{"compound": "monoclinic hafnium oxide", "space_group": "No. 14", "system": "niobium substitutional on hafnium adjacent to a strontium substitutional on hafnium, in its lowest form at each charge", "method": "DD-r²SCAN", "remark": "not checked against measurements", "(-/2-) level relative to the valence band maximum [eV]": 4.66, "linear pressure coefficient of ε(-1/-2) − E_VBM [meV/GPa]": 20, "∂(E_CBM − ε(-1/-2))/∂P [meV/GPa]": -12}
{"compound": "Er-substituted rutile TiO2 with interstitial hydrogen (16-f.u. supercell, 1 Er_Ti, 1 H_i)", "system": "lowest arrangement found, stress-free, space group P1, the ideal rutile cell's axes a ≤ b, single domain at 0 K and fixed strain", "method": "PBEsol", "remark": "the same calculation in r2SCAN+rVV10 missed its lab check; the rutile cell can't hold a distortion that may lower it; seems to include a switch that may be irreversible; the cell is polar, so this may be a frozen ferroelectric's response; undoped rutile TiO2 comes out much too soft", "large-signal permittivity along c over ±1 MV/cm": 336, "induced polarization at 1 MV/cm in the stiffer direction along the c axis [μC/cm²]": 18.15, "energy storage density at 1 MV/cm in the stiffer direction along the c axis [J/cm³]": 7.68, "field-induced polarization at 1 MV/cm along c (softer field polarity) [μC/cm²]": 41.22, "stored energy density W at E = 1 MV/cm (E ∥ c, softer sense) [J/cm³]": 14.87}
{"compound": "zirconium (Zr)", "space_group": "No. 194", "system": "beryllium diffusing interstitially", "method": "RPBE on r²SCAN geometries", "remark": "not checked against measurements; activation energies built on it missed their lab check", "migration barrier in all three dimensions [eV]": 0.70}
{"compound": "amorphous In-Zn-O with In:Zn = 1:5", "system": "Zn atom (bonded to 4 O; 3.70 Å from the defect) (the lower in coupling of 2 such) at an O vacancy with one H 2.3 Å away (charge -1; as H on metal; the missing O was bonded to 1 In and 4 Zn; the metals nearest to the vacant site are Zn at 1.5 Å, Zn at 1.7 Å, Zn at 2.0 Å, Zn at 2.4 Å and In at 2.4 Å)", "method": "HSE06 on r²SCAN geometries", "remark": "such values missed their lab check; a learned potential made the glass; it may ionize in a larger cell; metals trap two of the electrons, and in HSE06 such forms are almost never as stable as charge +1", "QCC C_Q for Zn-67 [MHz]": -23.5}
{"compound": "low-density amorphous InGaZnO4 (5.24 g/cm³)", "system": "O atom (neighbours Ga at 1.92 Å (which has 4 O), In at 2.16 Å (4 O), In at 2.37 Å (6 O), Zn at 2.37 Å (4 O); 2.19 Å from the defect) at an O vacancy (charge +2; the missing O was bonded to 1 In and 2 Ga; nearest metals Ga at 1.9 Å, Ga at 2.0 Å, In at 2.6 Å, In at 3.0 Å and Zn at 3.5 Å)", "method": "LAK with a full core hole on r²SCAN geometries", "remark": "such values missed their lab check; a learned potential made the glass", "chemical shift of the O K absorption edge onset vs. the same atom with the defect absent [eV]": 0.45, "change in oxygen K-edge X-ray absorption centroid energy from that of the same atom without the defect [eV]": -0.42}
{"compound": "amorphous Ta3N5", "system": "reaction Ta-N + CH3OH → Ta-OCH3 + H-N of one molecule with one Ta-N bond, at one 2.04 Å bond picked as typical, with the attacked Ta bonded to 6 N, and the leaving N to 4 Ta at angles of 99°, 112° and 127° to the bond", "method": "r²SCAN+rVV10", "remark": "a learned potential made the glass; other bonds change too; the molecule splits at another bond first; the attacked bond doesn't fully break", "ZPE correction to the reaction energy (from the gas-phase molecule and pristine glass) [eV]": 0.12}
{"compound": "F-terminated α-Al2O3(0001) (10.2 F/nm²)", "system": "ligand transfer F* + Sn(acac)2 → acac* + SnF(acac), which hands acac to a top Al atom (originally bonded to 2 O and 2 F), 1.37 nm² cell", "method": "r²SCAN+rVV10", "remark": "not checked against measurements; the starting site has a lower form", "pre-reaction adsorption energy, negative for a bound state [eV]": -0.54, "reaction energy at infinite separation of both reactants and products [eV]": -1.40, "reaction energy from the separated reactants to the adsorbed products, before desorption [eV]": -2.46, "product desorption energy [eV]": 1.06}
{"compound": "Si-site Hf near the boundary between SiO2 and polar-face 4H-SiC", "system": "2.5 Å into the amorphous SiO2 from interface 2, the C face, (000-1), of 4H-SiC against SiO2, at a site bonded to 1 C + 3 O", "method": "TASK", "remark": "one site in one model; includes a wider rearrangement of the stack; its rebonding leaves an atom further out short of a bond; the same calculation in HSE06 missed its lab check", "disproportionation energy U_eff for 2 D^q → D^(q+1) + D^(q−1), q = +1 [eV]": 1.56, "disproportionation energy U_eff for 2 D^q → D^(q+1) + D^(q−1), q = 0 [eV]": -0.68, "disproportionation energy U_eff for 2 D^q → D^(q+1) + D^(q−1), q = -1 [eV]": 1.64}
{"compound": "Al2O3/GaSb(001) stack (Ga-terminated substrate)", "system": "mean line of the regular O atoms inside the amorphous Al2O3 in a stack", "method": "r²SCAN ΔSCF on HSE06 geometries", "remark": "one small model of the interface", "O 1s BE referenced to the GaSb VBM (calibrated to a single experimental peak) [eV]": 532.11}
{"compound": "carbon (C)", "space_group": "No. 227", "system": "beryllium at a substitutional site adjacent to germanium at a substitutional site, charge -1, spin 1/2, about C3v symmetry, nucleus: C with 4 C at 1.53 to 1.55 Å, 4.95 Å from the atom with the most spin, mean of 3 alike", "method": "r²SCAN on HSE06 geometries", "spin-up minus spin-down electron count in the atom's Voronoi cell [electrons]": 0.017}
{"compound": "gas-phase reaction MoCp2 + Si(OH)(OSiH3)3 → MoH(OSi(OSiH3)3)Cp2", "system": "second reactant: a molecular model of a lone silanol; surface modeled: silica", "method": "ωB97X-D3(BJ)", "S(TS) − S(separated reactants) at 298 K and 1 bar on the triplet path [J/(mol K)]": -211.7, "ZPE term in the triplet-channel enthalpy barrier referenced to infinitely separated reactants [kJ/mol]": -0.9}
{"compound": "gas-phase oxidative addition of GeH4 to Ru(CO)3 to form RuH(GeH3)(CO)3", "method": "transition-state theory with Eckart tunneling on PBE0-D3(BJ)//ωB97X-D3(BJ)", "remark": "the same calculation in ωB97M-V missed its lab check on rates; in ωB97M-V at 300 °C it's limited by collisions, so only an upper bound; overstated, as the saddle lies below the reactants; may be far slower at low pressure", "log10 rate constant (cm3 molecule-1 s-1, 100 °C, high-P limit)": -9.5, "log10 rate constant (cm3 molecule-1 s-1, 200 °C, high-P limit)": -9.5, "log10 rate constant (cm3 molecule-1 s-1, 300 °C, high-P limit)": -9.4, "log10 rate constant (cm3 molecule-1 s-1, 400 °C, high-P limit)": -9.4}
{"compound": "a-InGaZnO (In:Ga:Zn = 1:3:6)", "system": "O atom (bonded to 1 In, 1 Ga and 1 Zn; 1.71 Å from the defect) at an O vacancy holding two H (charge +2; as one H on metal and a hydroxyl; the missing O was bonded to 4 Zn; nearest metals Zn at 1.8 Å, Zn at 2.1 Å, Zn at 2.7 Å, Zn at 2.9 Å and Ga at 3.5 Å)", "method": "r2SCAN", "remark": "not checked against measurements; a learned potential made the glass; without the cell's charged background, about 0.2 eV higher per unit of positive charge; with the core hole its sign may differ", "initial-state O 1s core-level shift (CLS) from the mean O binding energy in the defect-free film [eV]": 0.27, "initial-state O 1s core-level shift (CLS) from the same atom's binding energy in the pristine structure [eV]": 0.51}
{"compound": "bare (111)-oriented Ag", "system": "gain peak (mostly the rock of CH3 bonded to N) in the infrared difference spectrum (after less before, reacting groups only, field normal to the surface, 20 cm-1 line width) of the step SiMe3(NMe2) → SiMe3* + NMe2*, 1.2 nm² cell", "method": "r²SCAN+rVV10", "remark": "not checked against measurements; the product may have lower forms", "IR band strength gained per cell, quoted for a single line with the same peak height [km/mol]": 1.0}
{"compound": "initially clean Si(100)-p(2×2) buckled-dimer surface with F at a coverage of 13.5 × 10¹⁴ cm⁻²", "system": "one impact of a neutral 25 eV Ar atom, incident along the normal, aimed at a point 0.1 Å from the highest atom, which is F, on a line that passes 0.10 Å from F 1.0 Å above the top and 1.01 Å from Si 0.2 Å below the top, slab at 0 K, depths below the host's highest atom, negative above it", "method": "r²SCAN molecular dynamics", "remark": "one trajectory, not a mean", "potential energy change ΔV at 97.8 fs along the trajectory [eV]": 13.28, "potential energy change ΔV at 176.2 fs along the trajectory [eV]": 14.88, "potential energy change ΔV at 251.2 fs along the trajectory [eV]": 12.88, "potential energy change ΔV at 281.2 fs along the trajectory [eV]": 11.35, "potential energy change ΔV at 341.2 fs along the trajectory [eV]": 11.87, "potential energy change ΔV at 383.2 fs along the trajectory [eV]": 10.82}
{"compound": "HF attack in water on the Si-O bond of SiF-O at a corner of the otherwise H-terminated prism Si6O9, on its inter-triangle edge (cluster model of SiO2)", "system": "3 further explicit waters, etchant at 1 mol/L, an alternative to the lowest path found, associative path", "method": "LC-ωPBE-D3(BJ)/SMD//B3LYP-D4", "remark": "this method missed its lab check", "largest free energy barrier at 25 °C measured from the reactants or any preceding minimum [kJ/mol]": 60.0}
{"compound": "t-ZrO2 (112) slab in vacuum (P42/nmc, 8 cation layers)", "system": "indexed on a 3.6 × 3.6 × 5.2 Å cell, with 1 × (O replaced by NH) on each face per 37 Å² cell", "method": "HSE06 on r²SCAN+rVV10 geometries", "remark": "not checked against measurements", "surface energy per unit area (mean of both faces, relative to the crystal and free NH3 and H2O at 0 K) [J/m2]": 1.91, "energy with respect to the bulk monoclinic (P21/c) phase and isolated NH3 and H2O molecules at 0 K [meV per cation]": 647.1}
{"compound": "amorphous In-Zn-O with In:Zn = 5:1", "system": "In atom (bonded to 6 O; 3.77 Å from the defect) at an O vacancy holding one H (charge +1; as H on metal; the missing O was bonded to 4 In; nearest metals In at 2.1 Å, In at 2.2 Å, In at 2.2 Å, In at 2.4 Å and In at 3.8 Å)", "method": "HSE06 on r²SCAN geometries", "remark": "such values missed their lab check, which had only other elements; a learned potential made the glass; includes a lasting rearrangement of the glass", "QCC C_Q for In-115 [MHz]": 147}
{"compound": "Al2SbAs", "space_group": "P-4m2", "system": "interstitial P, an ordered alloy", "method": "r²SCAN+rVV10", "closest phosphorus–aluminum distance, charge state +1 [Å]": 2.26, "closest phosphorus–arsenic distance, charge state 0 [Å]": 2.25, "closest phosphorus–aluminum distance, charge state -1 [Å]": 2.29}
{"compound": "Hf,C-codoped wurtzite Al0.67Sc0.33N with 8.33% of the cation sites occupied by Hf and 8.33% of the anion sites by C", "system": "stress-free, one quasi-random Al28Sc16Hf4C4N44 cell", "method": "r2SCAN", "remark": "not checked against measurements", "lattice constant a [Å]": 3.340, "unit-cell parameter c [Å]": 4.948}
{"compound": "β-silicon nitride", "space_group": "No. 176", "system": "hafnium substitutional on silicon adjacent to silicon on the nitrogen site, in its lowest form at each charge", "method": "DD-r²SCAN", "remark": "the pair may not be bound; not checked against measurements", "lowest diagonal component of the elastic dipole tensor in its principal axes, for charge state -1 and a Fermi level at the valence band edge (positive if it swells the crystal) [eV]": 14.0, "middle eigenvalue of the elastic dipole tensor, charge state -1, EF at the valence band maximum (positive for lattice expansion) [eV]": 20.5, "maximum eigenvalue of the elastic dipole tensor Pij for q = -1 and EF = E_VBM (positive = expansive) [eV]": 37.5}
{"compound": "Ti2AlN", "space_group": "No. 194", "system": "chlorine diffusing interstitially, in the fastest direction, within the (001) plane, under 1 bar of Cl2, as if the solution stayed dilute and no compound formed", "method": "r²SCAN + harmonic transition-state theory", "remark": "not checked against measurements; one saddle of the network is mostly a move of host atoms, with an assumed prefactor", "log₁₀[Φ/(atoms m⁻¹ s⁻¹)] at 100 °C": -29.4, "log₁₀[Φ/(atoms m⁻¹ s⁻¹)] at 400 °C": -8.6, "log₁₀[Φ/(atoms m⁻¹ s⁻¹)] at 800 °C": 1.2}
{"compound": "one chlorine atom introduced into the amorphous W2C structure", "system": "in one cell, at the highest saddle of the easiest endless path, with nearby atoms W 2.38, W 2.39, W 2.41, W 2.43, C 2.55, C 2.55, C 2.60, W 2.82 Å away, without zero-point energy", "method": "PBEsol on rescaled r²SCAN geometries", "remark": "not checked against measurements; for H in metallic glasses such barriers are mostly above the measured ones; a learned potential made the glass", "activation energy Qp for permeation from gaseous Cl2 on a per-atom basis [eV]": 4.89}
{"compound": "clean InP(110)", "system": "intact adsorbed H2O2, coverage 0.68 per nm²", "method": "r²SCAN on r²SCAN+rVV10 geometries", "remark": "at best metastable, as a reacted form is lower", "vacuum-level shift upon adsorption (vs. the adsorbate-free surface) [eV]": 0.15}